Computed values

At the r2SCAN meta-GGA level, a neutral vacant Ge site (next to 6 Pt and 1 Ru) in RuPt4NiGe4 in Amm2 (30-atom supercell, referenced to the pure elements) shows a defect formation energy of 2.46 eV. According to DFT (PBEsol), a substitutional Bi impurity at the Sn site in Cs2Au2SnS4 in C2/c (substituted fraction x = 1/4) (remark: doubtful: the moment doesn't fit the electron count, so bands are partly filled on this k-mesh) has a M_tot per cell of 0.883 μ_B and a maximum site-projected spin moment of 0.121 μ_B. According to r²SCAN-L, a substitutional Na impurity at the Mg site in MgPt3O6 in Cmmm (substituted fraction x = 1/6) (remark: doubtful: it includes the strain energy of another functional's geometry) has an energy of substitution of 2.42 eV. At the PET-MAD-S 1.6 (machine-learned potential) level, ScIn3Ga2Al4N10 in C2 shows an average volume per atom of 12.4 Å³ per atom. According to PET-OMat-S (machine-learned potential), a (010)-oriented surface of CaSn2Te3 in Immm (9.4 Å slab) has a specific surface energy of 0.23 J/m². At the GLLB-SC level, the (010) surface of Sc2Se3 in P21/m (3.8 Å film) shows a calculated minimum direct band gap of 3.673 eV. Measurements on bulk Sc2Se3 (Fddd) find a band gap of 2.13 eV. According to HISS, HfTi2Te6 in P-31m has a calculated band gap of 0.00 eV. According to DFT (PBEsol), the (001) surface of Mg2C3 in Pnnm (7.4 Å film) has an E_vac − E_VBM of 3.82 eV. According to HSE06 hybrid DFT, a substitutional Cd impurity at the In site in PdAu4In2 in Cmmm (substituted fraction x = 1/8) has a near-Fermi-level density of states (DOS, window half-width ≈ 0.4 eV) of 0.301 states/eV per atom. At the DFT (PBEsol) level, a (110) slab of Mg2Sc2MnS6 (ca. 10 Å thick, in the ordered crystal's own setting) shows an E_vac − E_VBM of 4.80 eV. At the HSE06+D3(BJ) level, Sb substituting for Se (site 2 of 3) in Re2SSe3 in P-1 (1 in 18) (remark: doubtful: it includes the strain energy of another functional's geometry) shows an energy of substitution of 1.99 eV. At the r2SCAN meta-GGA level, a (010)-oriented surface of NbCuSn in Pnma (5.8 Å slab) shows a near-Fermi-level density of states (DOS, window half-width ≈ 0.2 eV) of 0.551 states/eV per atom. According to HSE06 hybrid DFT, a (001)-oriented surface of Au6Ag5In in Immm (12.2 Å slab) has a calculated band gap of 0.00 eV. According to r²SCAN+SOC, a (11-20)-oriented surface of Pd6AuIn8 in R-3 (7.8 Å slab) (remark: doubtful: it includes the strain energy of another functional's geometry) has a specific surface energy of 1.14 J/m². At the r2SCAN meta-GGA level, ordered Pd5Se0.5S0.5 in P-1 shows an average volume per atom of 15.1 Å³ per atom. At the DFT (PBEsol) level, Zr4NiS8 in C2/m (remark: without LO-TO splitting) shows a highest-frequency Γ mode without LO–TO splitting of 346 cm⁻¹. At the r²SCAN+D3(BJ)-ATM level, Ti substituting for Sc (site 3 of 4) in Sc5In3N8 in P2/m (1 in 10) (remark: doubtful: the moment doesn't fit the electron count, so bands are partly filled on this k-mesh) shows a M_tot per cell of 0.875 μ_B and a maximum site-projected spin moment of 0.566 μ_B. At the r2SCAN meta-GGA level, a (010)-oriented surface of Pb3SSe2 in C2/c (19.2 Å slab) shows an E_vac − E_VBM of 4.49 eV. At the DFT (PBEsol) level, a (100)-oriented surface of Cr8N in P42/mnm (8.2 Å slab) shows a near-Fermi-level density of states (DOS, window half-width ≈ 0.2 eV) of 1.086 states/eV per atom. At the DFT (PBEsol) level, a substitutional Ba impurity at the La site in LaCo4Al in P-6m2 (substituted fraction x = 1/6) shows a near-Fermi-level density of states (DOS, window half-width ≈ 0.4 eV) of 1.188 states/eV per atom, a spin polarisation near the Fermi level of -56.25 %, a M_tot per cell of 24.24 μ_B and a maximum site-projected spin moment of 1.466 μ_B. According to HISS, a (100)-oriented surface of Hf4AlP in I422 (13.1 Å slab) has a calculated band gap of 0.00 eV. According to r2SCAN meta-GGA, Sc3Ag3Te4Se2 in C2/m has a mass per unit volume of 6.240 g/cm³, a mean nearest-neighbor separation of 2.838 Å, an a of 7.101 Å, a lattice parameter b of 12.35 Å, a lattice parameter c of 6.841 Å and an angle between the a and c axes of the conventional cell of 90.48 degrees. According to PET-OMat-S (machine-learned potential), the (11-20) surface of TiTaNb2C3 in R3m (4.7 Å film) has a specific surface energy of 3.04 J/m². At the optPBE-vdW level, a neutral In-on-Ni antisite in NiAu2In in P4/mmm (periodic cell with 32 atoms) shows a near-Fermi-level density of states (DOS, window half-width ≈ 0.4 eV) of 0.484 states/eV per atom. According to HSE06 hybrid DFT, LaCo2 in P6/mmm (remark: doubtful: the cells may be in different spin or electronic states, so their differences needn't come from the stated change) has a near-Fermi-level density of states (DOS, window half-width ≈ 0.2 eV) of 0.461 states/eV per atom, a spin polarisation near the Fermi level of -22.43 % and a maximum site-projected spin moment of 1.839 μ_B. At the LDA (VWN) level, Co3Zn in P4/mmm shows a net magnetic moment μ of 1.08 μB/atom. At the HSE06 hybrid DFT level, Cu substituting for Pb (site 1 of 2) in Pb2ZrNbO6 in R3m (1 in 8) (remark: doubtful: the cell isn't fully relaxed) shows a near-Fermi-level density of states (DOS, window half-width ≈ 0.4 eV) of 0.262 states/eV per atom. According to BLYP, Sr2Zn3Al in P-6m2 (remark: doubtful: it includes the strain energy of another functional's geometry) has a formation energy of -0.37 eV/atom. According to DFT (PBEsol), Sr2Au3Ag in Cm has a formation energy of -0.60 eV/atom. According to DFT-LDA, a (11-20) slab of RuCu (thickness ≈ 8 Å, Co substituted for the outermost Ru) has a vacuum work function of 4.46 eV. According to DFT (PBEsol), a neutral vacant S site (site 5 of 7) in Ta2W2S7Te in P3m1 (periodic cell with 36 atoms) has a near-Fermi-level density of states (DOS, window half-width ≈ 0.4 eV) of 0.322 states/eV per atom. At the r2SCAN meta-GGA level, a neutral vacant Be site in BeCu2I4 in I-42m (periodic cell with 35 atoms) shows a mean radial displacement of the defect's first coordination shell (positive outward) of 0.044 Å and a maximum host-atom displacement of 0.129 Å.